Computed values

- Ca2Pd4InSb3 [P-4m2], neutral In-on-Pd antisite (site 3 of 3), 30-atom cell, from the pure elements: PBEsol energy of formation 1.4 eV
- (010) Cd2OS surface [Cm], 5.8 Å film: HISS (remark: doubtful: it includes the strain energy of another functional's geometry) surface energy σ 0.6 J/m2